Simulation summary

* Mo2N (I41/amd), randomly placed Mo vacancies, 3.1 per 100 lattice sites, or 5% of the Mo sites: DFT-PBEsol (remark: the perfect host distorts too; even the perfect host changes shape in PBEsol, so it may not keep this structure) typical distance from N to the nearest N 2.79 Å, typical distance from N to the nearest Mo 2.08 Å, typical distance from Mo to the nearest Mo 2.73 Å
* hydrogenated amorphous silicon carbonitride (SiCN:H) with 39% H (modelled as Si36N22C28H54), reaction Si-CH3 + HF → Si-F + CH4 of one molecule with one Si-CH3 bond, at one 1.86 Å bond picked as typical, with the attacked Si bonded to 3 N and 1 C, and the leaving C to 3 H and 1 Si at angles of 109°, 112° and 113° to the bond: r²SCAN+rVV10 (remark: the glass is a bond-switching model) zero-point correction to the energy of the molecule beside the bond before it reacts (relative to the free gas and the empty glass) 0.07 eV, zero-point correction to the transition-state energy (relative to the free gas and the empty glass) -0.03 eV, zero-point correction to the reaction energy (from the free gas and the empty glass, with the by-product removed to the gas) 0.04 eV
* silicon, (Vac_Si + O_i) complex, charge -1, spin 1/2, about C2v symmetry, nucleus: Si with 4 Si at 2.36 to 2.37 Å, 6.08 Å from the atom with the most spin, mean of 2 alike: DD-PBE0 on HSE06 geometries (remark: the isotropic part lacks core polarization) isotropic ²⁹Si hyperfine coupling a -12.2 MHz, axial ²⁹Si hyperfine coupling b (A∥ = a + 2b) -1.66 MHz
* Ga-Zn-O in the amorphous phase (Ga:Zn at. ratio 5:1), Ga atom (neighbours O at 1.83, 1.84, 1.85 and 1.86 Å; nearest metal Ga at 3.05 Å; 2.5 Å from the defect) at interstitial H (charge +1; as a hydroxyl; nearest metals Ga at 2.3 Å, Ga at 2.4 Å, Ga at 2.5 Å, Ga at 2.5 Å and Ga at 3.1 Å): DFT (r2SCAN) (remark: not checked against measurements; a learned potential made the glass; without the cell's charged background, about 0.2 eV higher per unit of positive charge; with the core hole its sign may differ) initial-state Ga 1s binding-energy shift (relative to its element's mean in the defect-free film) 0.37 eV, initial-state Ga 1s binding-energy shift (relative to the same atom without the defect) 0.54 eV